Calculated properties

Formula  Case  Functional  Remark  Result
a-InGaZnO (In:Ga:Zn = 1:3:2)  O atom (bonded to 3 Ga; 3.10 Å from the defect) at an O vacancy holding one H (charge +1; as H on metal; the missing O was bonded to 3 Ga; nearest metals Ga at 1.8 Å, Ga at 1.8 Å, Ga at 3.3 Å, Ga at 3.4 Å and Ga at 3.4 Å)  DFT-r2SCAN  not checked against measurements; a learned potential made the glass; without the cell's charged background, about 0.2 eV higher per unit of positive charge; with the core hole its sign may differ  O 1s XPS binding energy shift (initial-state approximation) referenced to the mean of all O sites in the defect-free film -0.47 eV; initial-state O 1s core-level binding energy shift relative to the same atom in the defect-free structure -0.58 eV
amorphous In-Zn oxide (In:Zn = 1:2)  O atom (bonded to 1 In and 3 Zn; 3.13 Å from the defect) at an O vacancy holding one H (charge +1; as H on metal; the missing O was bonded to 2 In and 2 Zn; nearest metals Zn at 1.9 Å, In at 2.3 Å, Zn at 2.6 Å, In at 2.7 Å and Zn at 3.1 Å)  DFT-r2SCAN  not checked against measurements; a learned potential made the glass; without the cell's charged background, about 0.2 eV higher per unit of positive charge; with the core hole its sign may differ  O 1s XPS binding energy shift (initial-state approximation) referenced to the mean of all O sites in the defect-free film -0.17 eV; initial-state O 1s core-level binding energy shift relative to the same atom in the defect-free structure 0.17 eV
a-In-Ga-O (cation ratio In:Ga = 3:1)  O atom (bonded to 3 In and 1 Ga; 3.64 Å from the defect) at interstitial H (charge -1; as H on metal; nearest metals Ga at 1.7 Å, In at 2.0 Å, Ga at 2.6 Å, In at 3.6 Å and Ga at 3.7 Å)  DFT-r2SCAN  not checked against measurements; a learned potential made the glass; usually not the lowest form at this charge; without the cell's charged background, about 0.2 eV higher per unit of positive charge; with the core hole its sign may differ  O 1s XPS binding energy shift (initial-state approximation) referenced to the mean of all O sites in the defect-free film 0.28 eV; initial-state O 1s core-level binding energy shift relative to the same atom in the defect-free structure -0.27 eV
amorphous Ga2O3  O atom (bonded to 3 Ga; 2.98 Å from the defect) at interstitial H (charge -1; as a hydroxyl; nearest metals Ga at 2.4 Å, Ga at 2.6 Å, Ga at 2.8 Å, Ga at 2.8 Å and Ga at 2.9 Å)  DFT-r2SCAN  not checked against measurements; a learned potential made the glass; metals trap two of the electrons; without the cell's charged background, about 0.2 eV higher per unit of positive charge; with the core hole its sign may differ  O 1s XPS binding energy shift (initial-state approximation) referenced to the mean of all O sites in the defect-free film -0.16 eV; initial-state O 1s core-level binding energy shift relative to the same atom in the defect-free structure -0.18 eV
amorphous Ga-Zn oxide (Ga:Zn = 1:1)  O atom (bonded to 2 Ga and 1 Zn; 2.76 Å from the defect) at an O vacancy with one H 2.8 Å away (charge -1; as H on metal; the missing O was bonded to 2 Ga and 1 Zn; the metals nearest to the vacant site are Ga at 1.5 Å, Zn at 1.9 Å, Ga at 2.1 Å, Zn at 3.3 Å and Ga at 3.4 Å)  DFT-r2SCAN  not checked against measurements; a learned potential made the glass; metals trap two of the electrons; without the cell's charged background, about 0.2 eV higher per unit of positive charge; with the core hole its sign may differ  O 1s XPS binding energy shift (initial-state approximation) referenced to the mean of all O sites in the defect-free film 0.09 eV; initial-state O 1s core-level binding energy shift relative to the same atom in the defect-free structure -0.06 eV
a-In-Ga-O (cation ratio In:Ga = 1:5)  O atom (bonded to 3 Ga; 3.25 Å from the defect) at an O vacancy holding one H (charge -1; as H on metal; the missing O was bonded to 3 Ga; nearest metals Ga at 1.4 Å, Ga at 1.9 Å, Ga at 2.0 Å, Ga at 3.2 Å and Ga at 3.5 Å)  DFT-r2SCAN  not checked against measurements; a learned potential made the glass; metals trap two of the electrons, and in HSE06 such forms are almost never as stable as charge +1; without the cell's charged background, about 0.2 eV higher per unit of positive charge; with the core hole its sign may differ  O 1s XPS binding energy shift (initial-state approximation) referenced to the mean of all O sites in the defect-free film -0.43 eV; initial-state O 1s core-level binding energy shift relative to the same atom in the defect-free structure -0.41 eV
amorphous In-Ga-Zn oxide (In:Ga:Zn = 2:1:3)  O atom (neighbours Ga at 1.93 Å (which has 4 O), In at 2.08 Å (5 O), In at 2.23 Å (6 O); 1.95 Å from the defect) at an O vacancy (charge +2; the missing O was bonded to 3 In and 1 Zn; nearest metals In at 2.1 Å, In at 2.4 Å, In at 2.7 Å, Zn at 2.8 Å and Zn at 3.4 Å)  DFT-r2SCAN  not checked against measurements; a learned potential made the glass; includes a lasting rearrangement of the glass; without the cell's charged background, about 0.2 eV higher per unit of positive charge; with the core hole its sign may differ  O 1s XPS binding energy shift (initial-state approximation) referenced to the mean of all O sites in the defect-free film 0.55 eV; initial-state O 1s core-level binding energy shift relative to the same atom in the defect-free structure 0.61 eV
a-In-Zn-O (cation ratio In:Zn = 2:1)  O atom (bonded to 1 In and 3 Zn; 3.63 Å from the defect) at an O vacancy (charge +2; the missing O was bonded to 2 In and 1 Zn; nearest metals Zn at 1.5 Å, In at 2.1 Å, Zn at 2.7 Å, In at 2.9 Å and Zn at 3.1 Å)  DFT-r2SCAN  not checked against measurements; a learned potential made the glass; without the cell's charged background, about 0.2 eV higher per unit of positive charge; with the core hole its sign may differ  O 1s XPS binding energy shift (initial-state approximation) referenced to the mean of all O sites in the defect-free film -0.13 eV; initial-state O 1s core-level binding energy shift relative to the same atom in the defect-free structure -0.15 eV
a-Ga-Zn-O (cation ratio Ga:Zn = 2:1)  O atom (bonded to 2 Ga and 1 Zn; 2.73 Å from the defect) at an O vacancy holding one H (charge +1; as H on metal; the missing O was bonded to 2 Ga and 1 Zn; nearest metals Ga at 2.1 Å, Zn at 2.4 Å, Ga at 2.5 Å, Ga at 2.6 Å and Zn at 3.2 Å)  DFT-r2SCAN  not checked against measurements; a learned potential made the glass; without the cell's charged background, about 0.2 eV higher per unit of positive charge; with the core hole its sign may differ  O 1s XPS binding energy shift (initial-state approximation) referenced to the mean of all O sites in the defect-free film 0.01 eV; initial-state O 1s core-level binding energy shift relative to the same atom in the defect-free structure 0.01 eV
amorphous In-Zn oxide (In:Zn = 5:1)  O atom (bonded to 3 In; 3.73 Å from the defect) at interstitial H (charge -1; as a hydroxyl; nearest metals In at 2.5 Å, In at 2.6 Å, In at 2.6 Å, In at 2.8 Å and In at 2.9 Å)  DFT-r2SCAN  not checked against measurements; a learned potential made the glass; it may ionize in a larger cell; metals trap two of the electrons, and in HSE06 such forms are almost never as stable as charge +1; without the cell's charged background, about 0.2 eV higher per unit of positive charge; with the core hole its sign may differ  O 1s XPS binding energy shift (initial-state approximation) referenced to the mean of all O sites in the defect-free film -0.31 eV; initial-state O 1s core-level binding energy shift relative to the same atom in the defect-free structure 0.13 eV
a-In-Ga-O (cation ratio In:Ga = 2:1)  O atom (bonded to 1 In and 2 Ga; 2.67 Å from the defect) at interstitial H (charge -1; as H on metal; nearest metals Ga at 1.7 Å, In at 2.2 Å, In at 2.8 Å, Ga at 2.9 Å and Ga at 3.1 Å)  DFT-r2SCAN  not checked against measurements; a learned potential made the glass; the structure isn't a minimum in HSE06; usually not the lowest form at this charge; without the cell's charged background, about 0.2 eV higher per unit of positive charge; with the core hole its sign may differ  O 1s XPS binding energy shift (initial-state approximation) referenced to the mean of all O sites in the defect-free film -0.12 eV; initial-state O 1s core-level binding energy shift relative to the same atom in the defect-free structure -0.24 eV
a-InGaZnO (In:Ga:Zn = 3:1:1)  O atom (bonded to 3 In and 1 Ga; 3.71 Å from the defect) at interstitial H (charge +1; as a hydroxyl; nearest metals In at 2.4 Å, Zn at 2.6 Å, In at 2.6 Å, In at 2.9 Å and Ga at 3.0 Å)  DFT-r2SCAN  not checked against measurements; a learned potential made the glass; without the cell's charged background, about 0.2 eV higher per unit of positive charge; with the core hole its sign may differ  O 1s XPS binding energy shift (initial-state approximation) referenced to the mean of all O sites in the defect-free film 0.76 eV; initial-state O 1s core-level binding energy shift relative to the same atom in the defect-free structure 0.48 eV
a-InGaZnO (In:Ga:Zn = 2:1:2)  O atom (of a hydroxyl; neighbours Ga at 2.10 Å (which has 5 O), Zn at 2.14 Å (5 O), In at 2.19 Å (6 O); H at 0.971 Å; 0.97 Å from the defect) at interstitial H (charge -1; as a hydroxyl; nearest metals Ga at 2.3 Å, Ga at 2.5 Å, Ga at 2.6 Å, Zn at 2.6 Å and In at 2.6 Å)  DFT-r2SCAN  not checked against measurements; a learned potential made the glass; metals trap two of the electrons, and in HSE06 such forms are almost never as stable as charge +1; includes a lasting rearrangement of the glass; without the cell's charged background, about 0.2 eV higher per unit of positive charge; with the core hole its sign may differ  O 1s XPS binding energy shift (initial-state approximation) referenced to the mean of all O sites in the defect-free film 0.76 eV; initial-state O 1s core-level binding energy shift relative to the same atom in the defect-free structure 0.52 eV
a-InGaZnO (In:Ga:Zn = 3:2:1)  O atom (of a hydroxyl; neighbours Ga at 1.93 Å (which has 4 O), In at 2.15 Å (5 O), In at 2.52 Å (6 O); H at 0.996 Å; 1.0 Å from the defect) at an O vacancy holding two H (charge +2; as one H on metal and a hydroxyl; the missing O was bonded to 3 In and 1 Ga; nearest metals In at 2.1 Å, In at 2.2 Å, Ga at 2.4 Å, In at 2.4 Å and Ga at 3.7 Å)  DFT-r2SCAN  not checked against measurements; a learned potential made the glass; without the cell's charged background, about 0.2 eV higher per unit of positive charge; with the core hole its sign may differ  O 1s XPS binding energy shift (initial-state approximation) referenced to the mean of all O sites in the defect-free film 0.90 eV; initial-state O 1s core-level binding energy shift relative to the same atom in the defect-free structure 1.53 eV
a-InGaZnO (In:Ga:Zn = 1:4:1)  O atom (bonded to 3 Ga; 3.23 Å from the defect) at interstitial H (charge +1; as a hydroxyl; nearest metals Ga at 2.3 Å, Ga at 2.6 Å, In at 2.7 Å, Zn at 3.0 Å and Ga at 3.2 Å)  DFT-r2SCAN  not checked against measurements; a learned potential made the glass; without the cell's charged background, about 0.2 eV higher per unit of positive charge; with the core hole its sign may differ  O 1s XPS binding energy shift (initial-state approximation) referenced to the mean of all O sites in the defect-free film 0.71 eV; initial-state O 1s core-level binding energy shift relative to the same atom in the defect-free structure 0.15 eV
a-InGaZnO (In:Ga:Zn = 10:1:1)  O atom (bonded to 3 In; 2.11 Å from the defect) at an O vacancy (charge +2; the missing O was bonded to 2 In and 1 Zn; nearest metals Zn at 1.7 Å, In at 2.5 Å, In at 2.6 Å, In at 3.4 Å and In at 3.5 Å)  DFT-r2SCAN  not checked against measurements; a learned potential made the glass; without the cell's charged background, about 0.2 eV higher per unit of positive charge; with the core hole its sign may differ  O 1s XPS binding energy shift (initial-state approximation) referenced to the mean of all O sites in the defect-free film 0.11 eV; initial-state O 1s core-level binding energy shift relative to the same atom in the defect-free structure 0.56 eV
amorphous In-Ga-Zn oxide (In:Ga:Zn = 1:3:6)  O atom (bonded to 1 In, 1 Ga and 1 Zn; 3.90 Å from the defect) at interstitial H (charge -1; as a hydroxyl; nearest metals Ga at 2.3 Å, Zn at 2.3 Å, Zn at 2.6 Å, Zn at 2.7 Å and Zn at 2.8 Å)  DFT-r2SCAN  not checked against measurements; a learned potential made the glass; metals trap two of the electrons, and in HSE06 such forms are almost never as stable as charge +1; without the cell's charged background, about 0.2 eV higher per unit of positive charge; with the core hole its sign may differ  O 1s XPS binding energy shift (initial-state approximation) referenced to the mean of all O sites in the defect-free film -0.03 eV; initial-state O 1s core-level binding energy shift relative to the same atom in the defect-free structure -0.07 eV
a-In-Zn-O (cation ratio In:Zn = 1:1)  O atom (bonded to 3 In and 1 Zn; 3.27 Å from the defect) at an O vacancy holding one H (charge +1; as H on metal; the missing O was bonded to 1 In and 2 Zn; nearest metals Zn at 1.8 Å, Zn at 1.9 Å, In at 2.4 Å, In at 3.4 Å and Zn at 3.5 Å)  DFT-r2SCAN  not checked against measurements; a learned potential made the glass; without the cell's charged background, about 0.2 eV higher per unit of positive charge; with the core hole its sign may differ  O 1s XPS binding energy shift (initial-state approximation) referenced to the mean of all O sites in the defect-free film 0.45 eV; initial-state O 1s core-level binding energy shift relative to the same atom in the defect-free structure 0.11 eV
amorphous InGaZnO4 of low density (5.24 g/cm³)  O atom (bonded to 4 In; 3.55 Å from the defect) at an O vacancy with one H 4.2 Å away (charge -1; as H on metal; the missing O was bonded to 2 In and 1 Zn; the metals nearest to the vacant site are In at 1.6 Å, In at 1.8 Å, Zn at 2.2 Å, Zn at 2.6 Å and In at 3.4 Å)  DFT-r2SCAN  not checked against measurements; a learned potential made the glass; metals trap two of the electrons, and in HSE06 such forms are almost never as stable as charge +1; without the cell's charged background, about 0.2 eV higher per unit of positive charge; with the core hole its sign may differ  O 1s XPS binding energy shift (initial-state approximation) referenced to the mean of all O sites in the defect-free film 0.32 eV; initial-state O 1s core-level binding energy shift relative to the same atom in the defect-free structure 0.08 eV
a-InGaZnO (In:Ga:Zn = 5:1:6)  O atom (bonded to 3 In and 1 Zn; 3.19 Å from the defect) at an O vacancy holding two H (charge 0; as two H on metals; the missing O was bonded to 4 Zn; nearest metals Zn at 1.9 Å, Zn at 1.9 Å, Zn at 1.9 Å, Zn at 2.2 Å and Ga at 3.5 Å)  DFT-r2SCAN  not checked against measurements; a learned potential made the glass; with the core hole its sign may differ  O 1s XPS binding energy shift (initial-state approximation) referenced to the mean of all O sites in the defect-free film -0.04 eV; initial-state O 1s core-level binding energy shift relative to the same atom in the defect-free structure -0.19 eV
a-InGaZnO (In:Ga:Zn = 1:2:1)  O atom (bonded to 2 Ga and 2 Zn; 2.81 Å from the defect) at interstitial H (charge +1; as a hydroxyl; nearest metals Zn at 2.2 Å, Zn at 2.6 Å, Ga at 2.7 Å, Ga at 2.8 Å and In at 2.9 Å)  DFT-r2SCAN  not checked against measurements; a learned potential made the glass; without the cell's charged background, about 0.2 eV higher per unit of positive charge; with the core hole its sign may differ  O 1s XPS binding energy shift (initial-state approximation) referenced to the mean of all O sites in the defect-free film -0.02 eV; initial-state O 1s core-level binding energy shift relative to the same atom in the defect-free structure 0.32 eV
a-InGaZnO (In:Ga:Zn = 2:3:1)  O atom (bonded to 2 Ga and 2 Zn; 2.92 Å from the defect) at interstitial H (charge -1; as H on metal; nearest metals Ga at 1.9 Å, In at 1.9 Å, Ga at 3.0 Å, Ga at 3.2 Å and Ga at 3.3 Å)  DFT-r2SCAN  not checked against measurements; a learned potential made the glass; usually not the lowest form at this charge; without the cell's charged background, about 0.2 eV higher per unit of positive charge; with the core hole its sign may differ  O 1s XPS binding energy shift (initial-state approximation) referenced to the mean of all O sites in the defect-free film 0.51 eV; initial-state O 1s core-level binding energy shift relative to the same atom in the defect-free structure -0.14 eV
a-In-Ga-O (cation ratio In:Ga = 1:2)  O atom (neighbours Ga at 1.91 Å (which has 5 O), In at 2.07 Å (5 O), In at 2.15 Å (7 O)), defect-free, quenched sample 3  DFT-r2SCAN  not checked against measurements; a learned potential made the glass  O 1s XPS binding energy shift (initial-state approximation) referenced to the mean of all O sites in the defect-free film -0.80 eV
amorphous In-Zn oxide (In:Zn = 1:5)  O atom (bonded to 1 In and 3 Zn; 2.76 Å from the defect) at two interstitial H from a split H2 (charge 0; as one H on metal and a hydroxyl; the metals nearest to either H are Zn at 1.6 Å, Zn at 2.4 Å, Zn at 2.5 Å, In at 2.6 Å and In at 2.7 Å)  DFT-r2SCAN  not checked against measurements; a learned potential made the glass; includes a lasting rearrangement of the glass; with the core hole its sign may differ  O 1s XPS binding energy shift (initial-state approximation) referenced to the mean of all O sites in the defect-free film -0.28 eV; initial-state O 1s core-level binding energy shift relative to the same atom in the defect-free structure -0.05 eV
amorphous-phase In₂O₃  O atom (bonded to 4 In; 2.94 Å from the defect) at an O vacancy (charge +2; the missing O was bonded to 3 In; nearest metals In at 2.1 Å, In at 2.2 Å, In at 2.4 Å, In at 2.8 Å and In at 3.3 Å)  DFT-r2SCAN  not checked against measurements; a learned potential made the glass; without the cell's charged background, about 0.2 eV higher per unit of positive charge; with the core hole its sign may differ  O 1s XPS binding energy shift (initial-state approximation) referenced to the mean of all O sites in the defect-free film 0.04 eV; initial-state O 1s core-level binding energy shift relative to the same atom in the defect-free structure 0.38 eV
amorphous In-Ga oxide (In:Ga = 1:1)  O atom (bonded to 1 In and 3 Ga; 2.56 Å from the defect) at an O vacancy holding one H (charge -1; as H on metal; the missing O was bonded to 1 In and 2 Ga; nearest metals Ga at 1.6 Å, Ga at 1.6 Å, In at 2.3 Å, In at 3.4 Å and Ga at 3.6 Å)  DFT-r2SCAN  not checked against measurements; a learned potential made the glass; metals trap two of the electrons, and in HSE06 such forms are almost never as stable as charge +1; without the cell's charged background, about 0.2 eV higher per unit of positive charge; with the core hole its sign may differ  O 1s XPS binding energy shift (initial-state approximation) referenced to the mean of all O sites in the defect-free film 0.20 eV; initial-state O 1s core-level binding energy shift relative to the same atom in the defect-free structure -0.07 eV
a-In-Zn-O (cation ratio In:Zn = 1:3)  O atom (bonded to 1 In and 3 Zn; 2.85 Å from the defect) at an O vacancy holding one H (charge +1; as H on metal; the missing O was bonded to 2 In and 2 Zn; nearest metals Zn at 1.9 Å, Zn at 2.2 Å, In at 2.4 Å, In at 2.4 Å and Zn at 3.1 Å)  DFT-r2SCAN  not checked against measurements; a learned potential made the glass; without the cell's charged background, about 0.2 eV higher per unit of positive charge; with the core hole its sign may differ  O 1s XPS binding energy shift (initial-state approximation) referenced to the mean of all O sites in the defect-free film 0.66 eV; initial-state O 1s core-level binding energy shift relative to the same atom in the defect-free structure 0.39 eV
amorphous Ga-Zn oxide (Ga:Zn = 1:5)  O atom (bonded to 4 Zn; 3.28 Å from the defect) at an O vacancy (charge 0; the missing O was bonded to 2 Ga and 1 Zn; nearest metals Ga at 1.5 Å, Ga at 1.5 Å, Zn at 2.1 Å, Zn at 3.0 Å and Zn at 3.4 Å)  DFT-r2SCAN  not checked against measurements; a learned potential made the glass; with the core hole its sign may differ  O 1s XPS binding energy shift (initial-state approximation) referenced to the mean of all O sites in the defect-free film 0.43 eV; initial-state O 1s core-level binding energy shift relative to the same atom in the defect-free structure 0.14 eV
a-Ga-Zn-O (cation ratio Ga:Zn = 5:1)  O atom (bonded to 3 Ga; to 2 Ga and 1 Zn without the defect; 3.62 Å from the defect) at interstitial H (charge -1; as a hydroxyl; nearest metals Ga at 2.5 Å, Ga at 2.8 Å, Ga at 2.8 Å, Ga at 2.8 Å and Zn at 3.2 Å)  DFT-r2SCAN  not checked against measurements; a learned potential made the glass; metals trap two of the electrons; without the cell's charged background, about 0.2 eV higher per unit of positive charge; with the core hole its sign may differ  O 1s XPS binding energy shift (initial-state approximation) referenced to the mean of all O sites in the defect-free film -0.25 eV; initial-state O 1s core-level binding energy shift relative to the same atom in the defect-free structure 0.38 eV
amorphous Ga-Zn oxide (Ga:Zn = 1:2)  O atom (bonded to 2 Ga and 2 Zn; 2.83 Å from the defect) at interstitial H (charge +1; as a hydroxyl; nearest metals Ga at 2.2 Å, Ga at 2.4 Å, Zn at 2.5 Å, Zn at 2.7 Å and Zn at 2.9 Å)  DFT-r2SCAN  not checked against measurements; a learned potential made the glass; without the cell's charged background, about 0.2 eV higher per unit of positive charge; with the core hole its sign may differ  O 1s XPS binding energy shift (initial-state approximation) referenced to the mean of all O sites in the defect-free film 0.82 eV; initial-state O 1s core-level binding energy shift relative to the same atom in the defect-free structure 0.01 eV